[PBEsol] Si: the Si(001) surface with 1 Si and 4 H added, structure a0369c: energy from the start = -1.78 eV